{"formula": "pseudomorphic Al₀.₂₅Ga₀.₇₅N/GaN(0001)", "case": "N atom (bonded to 1 H at 1.00 Å and 3 Ga at 1.95 to 1.96 Å; bonded to the added H; 1.2 Å into the GaN from the interface at the N face (000-1) of GaN) at interstitial H (charge +1; 0.2 Å into the GaN from the interface at the N face (000-1) of GaN) in a stack", "xc": "HSE", "remark": "one small model of the interface; the alloy is an ordered stand-in", "net charge on N from ground-state IAO population analysis [e]": -0.79}
{"formula": "monoclinic zirconium oxide", "sg": "P2₁/c, monoclinic", "case": "Al(Zr)–Hᵢ center, charge 0, atom: O with 1 H at 0.97 Å, 1 Al at 2.13 Å and 2 Zr at 2.32 Å, 1.0 Å from the defect", "xc": "HSE06 ΔSCF on r2SCAN geometries", "remark": "such values missed their lab check", "O 1s XPS chemical shift vs. the equivalent site in the defect-free crystal [eV]": 1.97, "O 1s core-level binding energy shift relative to the average over O sites in the perfect crystal [eV]": 1.72}
{"formula": "gaseous TeH⁺", "case": "triplet, cation of: tellurium monohydride", "xc": "ωB97M-V//ωB97X-D3(BJ)", "remark": "the singlet is spin-contaminated, so the true gap is probably about twice this", "singlet–triplet electronic energy gap (E_S − E_T) [eV]": 0.34}
{"formula": "Ta at the Cu Σ3 (112)[11̄0] symmetric tilt GB (fcc)", "case": "substituted for Cu where the boundary is most open, one solute atom per 0.63 nm² of grain boundary", "xc": "r²SCAN", "remark": "this method missed its lab check", "impurity segregation energy with respect to the substitutional position in bulk Cu (negative = attractive) [eV]": -0.29}
{"formula": "pseudomorphic Os film on the bare Ta-terminated θ-TaN(0001) surface", "case": "2 ML film", "xc": "r2SCAN+rVV10", "remark": "the slab's magnetism may be an artefact", "work function Φ [eV]": 4.88, "nearest-neighbour distance between first-layer atoms and substrate Ta atoms [Å]": 2.83, "net Bader charge per atom of the first layer [e]": -0.37, "abs(m_s) per atom in the topmost layer, Hirshfeld partitioning [Bohr magnetons]": 0.00, "surface-layer d-band centre with respect to the Fermi level [eV]": -1.54}
{"formula": "Al₃Ni₂", "sg": "P3̄m1, trigonal", "case": "off-center H on the Al site, Al site with multiplicity 1 and Wyckoff letter a", "xc": "r²SCAN", "remark": "not checked against measurements", "formation energy above that of the most favorable H site, at the Ni-rich extreme where the formation energy of a native defect falls to zero [eV]": 1.86, "formation energy above that of the most favorable H site, at the Al-rich extreme where the formation energy of a native defect falls to zero [eV]": 2.52, "E_f − E_f,min for H sites at mid-range chemical potentials [eV]": 2.19}
{"formula": "HfCl₄ adsorbed on the clean In₀.₅Ga₀.₅As(110) surface", "case": "adsorbed as the whole molecule, 0.69 per square nanometre", "xc": "ωB97M-V//r2SCAN+rVV10", "remark": "the same calculation in r2SCAN+rVV10 missed its lab check; the alloy is an ordered stand-in", "binding energy to the surface (negative if bound) [eV]": -1.36}
{"formula": "reaction Ir(cyclo[C(CHCH3)CHCHCHCH])(cod)* → Ir(cod)* + cyclo[C(CHCH3)CHCHCHCH]* on Al/Ir-terminated IrAl(110)", "case": "cod: 1,5-cyclooctadiene", "xc": "r2SCAN+rVV10//rev-vdW-DF2", "remark": "the same calculation in rev-vdW-DF2 missed its lab check", "activation energy (E_a) relative to the adsorbed reactant state [eV]": 0.10}
{"formula": "wurtzite Al₀.₆₇Sc₀.₃₃N containing 8.33 at.% yttrium relative to total cations", "case": "fully relaxed, single Al₂₈Sc₁₆Y₄N₄₈ SQS", "xc": "GGA-PBEsol", "remark": "the same calculation in r2SCAN+rVV10 missed its lab check", "high-frequency relative permittivity ε_∞ perpendicular to c": 5.68, "high-frequency dielectric constant parallel to the c axis": 5.95}
{"formula": "gas-phase dissociative electron attachment e⁻ + In(vinyl)3 → In(vinyl)2 + C2H3⁻", "xc": "ωB97M-V//ωB97X-D3(BJ)", "remark": "not checked against measurements", "minimum energy thermochemically required for the reaction at 0 K [eV]": 2.42}
{"formula": "wurtzite AlN with Zn on 16.7% of the cation sites and Si on 16.7% of the cation sites", "case": "(0001) film at +1% biaxial strain, one quasi-random Al32Zn8Si8N48 cell", "xc": "r2SCAN+rVV10", "ECN of Al": 3.9, "average bond length of Al [Å]": 1.891, "ECN of Zn": 3.9, "average bond length of Zn [Å]": 2.018, "ECN of Si": 3.9, "average bond length of Si [Å]": 1.774}
{"formula": "decomposition of surface-bound ZnF₂ to surface-bound ZnF and fluorine adatom on Ru(0001)", "xc": "rev-vdW-DF2", "remark": "this method puts whole depositions too far uphill", "surface reaction energy ΔE, each adsorbate in its own cell [eV]": -0.03}
{"formula": "TS structure for the gas-phase reaction between WF₆ and Si(OCH₃)(OSiH₃)₃ forming W(OSi(OSiH₃)₃)F₅ with loss of CH₃F", "case": "singlet path; second reactant: a molecular model of a methoxy group; surface modeled: silica", "xc": "ωB97X-D3(BJ)", "r(C–F) for the bond being formed [Å]": 1.99, "BO_Mayer(C–F) of the forming bond": 0.25}
{"formula": "a-In–Ga–Zn–O with cation ratio In:Ga:Zn = 2:2:1", "case": "Ga atom (bonded to 4 O; 4.00 Å from the defect) at interstitial H (charge -1; as H on metal; nearest metals Ga at 1.6 Å, Ga at 2.4 Å, Zn at 2.5 Å, Zn at 3.0 Å and In at 3.5 Å)", "xc": "HSE06 on r2SCAN geometries", "remark": "such values missed their lab check; a learned potential made the glass; usually not the lowest form at this charge; includes a lasting rearrangement of the glass", "⁷¹Ga quadrupolar coupling constant C_Q [MHz]": -14.0}
{"formula": "gas-phase dissociative electron attachment e⁻ + GaMe(CF3) → Ga(CF3)⁻ + CH3", "xc": "r2SCAN-D4//ωB97X-D3(BJ)", "remark": "not checked against measurements", "minimum energy thermochemically required for the reaction at 0 K [eV]": 0.59}
{"formula": "BeAu₂", "sg": "I4/mmm, tetragonal", "xc": "PBEsol + Boltzmann transport", "remark": "the same calculation in r2SCAN missed its lab check", "EMFP at 295 K, ∥ a (ρλ product / phonon-limited resistivity) [nm]": 12.8, "c-axis electron mean free path at 295 K, ρλ/ρ_ph [nm]": 12.6, "current-weighted electron MFP along a at 295 K [nm]": 13.7, "λ_e along c (current-weighted, T = 295 K) [nm]": 12.8}